Compound  Symmetry  Case  Functional  Smallest-magnitude principal component of the carbon-13 HFC tensor [MHz]  Middle principal component of the carbon-13 HFC tensor (ordered by magnitude) [MHz]  ¹³C hyperfine principal value Azz (largest in magnitude) [MHz]  Core polarisation term of the ¹³C isotropic HFCC [MHz]
4H-SiC  #186  Al incorporated on the Si sublattice next to antisite C on the Si sublattice, 4H polytype, charge 0, spin 1/2, on the quasi-cubic site of Si and the quasi-cubic site of Si, about C1 symmetry, nucleus: C with 1 C at 1.68 Å and 3 Si at 1.93 to 1.94 Å, 2.6 Å from the atom with the most spin  HSE06  17.9  18.1  36.5  -6.39
cubic diamond (C)  -  substitutional N next to substitutional S, charge +2, spin 1/2, about C3v symmetry, nucleus: C with 1 N at 1.49 Å and 3 C at 1.52 to 1.56 Å, 1.49 Å from the atom with the most spin, mean of 3 alike  HSE06  -4.43  -6.92  -8.16  1.96